Simulation summary

crystal	space group	system	functional	remark	E_form [eV/atom]	experimental value
In3Cu5O4	Pm, no. 6	-	DFT (PBE)	-	-0.43	-
Sr2HfPbO6	I4/m	-	DFT (PBEsol)	-	-2.60	-
V4Mn2O9F3	Amm2, no. 38	-	PBE+U	-	-2.52	-
wurtzite Si0.5Ge0.5	-	-	r2SCAN meta-GGA	-	0.03	-
stishovite (SiO2)	P42/mnm, no. 136	-	SevenNet-l3i5 (machine-learned potential)	-	-2.60	formation enthalpy -874.4 kJ/mol (stishovite, 298 K)
ZrPd5	F-43m, no. 216	-	DFT (PBE)	-	-0.42	-
HfWN2	C2/m, no. 12	-	LAK	doubtful: it includes the strain energy of another functional's geometry	-0.76	-
MgCdZn2O4	Amm2	-	DFT (PBE)	doubtful: it includes the strain energy of another functional's geometry	-1.59	-
Pd5SiSn	R3m, no. 160	-	DFT (PBE)	-	-0.37	-
HfC	P63mc, no. 186	relaxed from P63mc polymorph 2	PET-OMAD-S (machine-learned potential)	-	-0.29	HfC (Fm-3m): formation enthalpy -227 kJ/mol, or -1.176 eV/atom (298 K, combustion calorimetry)
KP2	Fd-3m	-	DFT (PBEsol)	doubtful	-0.01	-
ordered In0.75Al0.25P0.5As0.5	Cm, no. 8	-	vdW-DF-C09	-	-0.26	-